crystal  method  remark  result
non-crystalline Si-Na-O (cation ratio Si:Na = 75:25)  r2SCAN+rVV10  a learned potential made the glass  harmonic lattice specific heat CV at 500 K 0.996 J g⁻¹ K⁻¹; harmonic lattice specific heat CV at 600 K 1.06 J g⁻¹ K⁻¹
non-crystalline gallium-arsenic-tellurium (10 at.% Ga, 16 at.% As and 74 at.% Te)  r2SCAN+rVV10  a learned potential made the glass  harmonic lattice specific heat CV at 100 K 0.177 J g⁻¹ K⁻¹; harmonic lattice specific heat CV at 150 K 0.198 J g⁻¹ K⁻¹; harmonic lattice specific heat CV at 200 K 0.207 J g⁻¹ K⁻¹; harmonic lattice specific heat CV at 250 K 0.211 J g⁻¹ K⁻¹; harmonic lattice specific heat CV at 300 K 0.214 J g⁻¹ K⁻¹; harmonic lattice specific heat CV at 400 K 0.217 J g⁻¹ K⁻¹
non-crystalline (Si0.85Ti0.15)O2  r2SCAN+rVV10  a learned potential made the glass  harmonic lattice specific heat CV at 500 K 0.939 J g⁻¹ K⁻¹; harmonic lattice specific heat CV at 600 K 0.999 J g⁻¹ K⁻¹
non-crystalline Al-doped SiO2 (8 cation % Al)  r2SCAN+rVV10  a learned potential made the glass; the cells have voids  harmonic lattice specific heat CV at 500 K 0.972 J g⁻¹ K⁻¹; harmonic lattice specific heat CV at 600 K 1.04 J g⁻¹ K⁻¹
non-crystalline Zr-Y-O (cation ratio Zr:Y = 60:40)  r2SCAN+rVV10  a learned potential made the glass  harmonic lattice specific heat CV at 100 K 0.183 J g⁻¹ K⁻¹; harmonic lattice specific heat CV at 150 K 0.284 J g⁻¹ K⁻¹; harmonic lattice specific heat CV at 200 K 0.361 J g⁻¹ K⁻¹; harmonic lattice specific heat CV at 250 K 0.417 J g⁻¹ K⁻¹; harmonic lattice specific heat CV at 300 K 0.456 J g⁻¹ K⁻¹; harmonic lattice specific heat CV at 400 K 0.504 J g⁻¹ K⁻¹
non-crystalline arsenic-antimony-selenium (15 at.% As, 19 at.% Sb and 66 at.% Se)  r2SCAN+rVV10  a learned potential made the glass  harmonic lattice specific heat CV at 500 K 0.284 J g⁻¹ K⁻¹; harmonic lattice specific heat CV at 600 K 0.285 J g⁻¹ K⁻¹
amorphous iron-cobalt-niobium (65 at.% Fe, 18 at.% Co and 17 at.% Nb)  r2SCAN meta-GGA  a learned potential made the glass  harmonic lattice specific heat CV at 500 K 0.386 J g⁻¹ K⁻¹; harmonic lattice specific heat CV at 600 K 0.390 J g⁻¹ K⁻¹
non-crystalline germanium-tellurium-selenium (49 at.% Ge, 29 at.% Te and 22 at.% Se)  r2SCAN+rVV10  a learned potential made the glass  harmonic lattice specific heat CV at 500 K 0.273 J g⁻¹ K⁻¹; harmonic lattice specific heat CV at 600 K 0.275 J g⁻¹ K⁻¹
non-crystalline Al-Hf-Si-Zr-O (cation ratio Al:Hf:Si:Zr = 61:18:14:7)  r2SCAN+rVV10  a learned potential made the glass  harmonic lattice specific heat CV at 500 K 0.656 J g⁻¹ K⁻¹; harmonic lattice specific heat CV at 600 K 0.688 J g⁻¹ K⁻¹
amorphous Ge37Sb19Se44  r2SCAN+rVV10  a learned potential made the glass  harmonic lattice specific heat CV at 100 K 0.210 J g⁻¹ K⁻¹; harmonic lattice specific heat CV at 150 K 0.248 J g⁻¹ K⁻¹; harmonic lattice specific heat CV at 200 K 0.266 J g⁻¹ K⁻¹; harmonic lattice specific heat CV at 250 K 0.276 J g⁻¹ K⁻¹; harmonic lattice specific heat CV at 300 K 0.281 J g⁻¹ K⁻¹; harmonic lattice specific heat CV at 400 K 0.287 J g⁻¹ K⁻¹
non-crystalline Si-Ca-Ba-O (cation ratio Si:Ca:Ba = 57:24:19)  r2SCAN+rVV10  a learned potential made the glass  harmonic lattice specific heat CV at 100 K 0.246 J g⁻¹ K⁻¹; harmonic lattice specific heat CV at 150 K 0.357 J g⁻¹ K⁻¹; harmonic lattice specific heat CV at 200 K 0.442 J g⁻¹ K⁻¹; harmonic lattice specific heat CV at 250 K 0.510 J g⁻¹ K⁻¹; harmonic lattice specific heat CV at 300 K 0.565 J g⁻¹ K⁻¹; harmonic lattice specific heat CV at 400 K 0.645 J g⁻¹ K⁻¹
non-crystalline ZTO (Zn:Sn = 79:21)  r2SCAN+rVV10  a learned potential made the glass  harmonic lattice specific heat CV at 100 K 0.213 J g⁻¹ K⁻¹; harmonic lattice specific heat CV at 150 K 0.304 J g⁻¹ K⁻¹; harmonic lattice specific heat CV at 200 K 0.372 J g⁻¹ K⁻¹; harmonic lattice specific heat CV at 250 K 0.421 J g⁻¹ K⁻¹; harmonic lattice specific heat CV at 300 K 0.456 J g⁻¹ K⁻¹; harmonic lattice specific heat CV at 400 K 0.500 J g⁻¹ K⁻¹
amorphous iron-cobalt-zirconium-boron (56 at.% Fe, 25 at.% Co, 5 at.% Zr and 14 at.% B)  r2SCAN meta-GGA  a learned potential made the glass  harmonic lattice specific heat CV at 500 K 0.457 J g⁻¹ K⁻¹; harmonic lattice specific heat CV at 600 K 0.464 J g⁻¹ K⁻¹
non-crystalline Si-Al-B-O (cation ratio Si:Al:B = 65:21:14)  r2SCAN+rVV10  a learned potential made the glass; the cells have voids  harmonic lattice specific heat CV at 100 K 0.269 J g⁻¹ K⁻¹; harmonic lattice specific heat CV at 150 K 0.424 J g⁻¹ K⁻¹; harmonic lattice specific heat CV at 200 K 0.555 J g⁻¹ K⁻¹; harmonic lattice specific heat CV at 250 K 0.667 J g⁻¹ K⁻¹; harmonic lattice specific heat CV at 300 K 0.761 J g⁻¹ K⁻¹; harmonic lattice specific heat CV at 400 K 0.905 J g⁻¹ K⁻¹
amorphous Hf oxynitride with 35% N  r2SCAN+rVV10  a learned potential made the glass  harmonic lattice specific heat CV at 100 K 0.110 J g⁻¹ K⁻¹; harmonic lattice specific heat CV at 150 K 0.159 J g⁻¹ K⁻¹; harmonic lattice specific heat CV at 200 K 0.198 J g⁻¹ K⁻¹; harmonic lattice specific heat CV at 250 K 0.228 J g⁻¹ K⁻¹; harmonic lattice specific heat CV at 300 K 0.250 J g⁻¹ K⁻¹; harmonic lattice specific heat CV at 400 K 0.278 J g⁻¹ K⁻¹
non-crystalline Si-B-P-O (cation ratio Si:B:P = 47:34:19)  r2SCAN+rVV10  a learned potential made the glass  harmonic lattice specific heat CV at 100 K 0.286 J g⁻¹ K⁻¹; harmonic lattice specific heat CV at 150 K 0.434 J g⁻¹ K⁻¹; harmonic lattice specific heat CV at 200 K 0.562 J g⁻¹ K⁻¹; harmonic lattice specific heat CV at 250 K 0.673 J g⁻¹ K⁻¹; harmonic lattice specific heat CV at 300 K 0.768 J g⁻¹ K⁻¹; harmonic lattice specific heat CV at 400 K 0.918 J g⁻¹ K⁻¹